| compound | symmetry | system | theory | remark | largest spin moment on one atom [μB] |
|---|---|---|---|---|---|
| VZnInF6 | #149 | (11-20) surface plane, 8.0 Å thick film | DFT (PBEsol) | - | 1.617 |
| NiPSe3 | C2/m | - | hybrid DFT (HSE06) | not the ground state | 1.460 |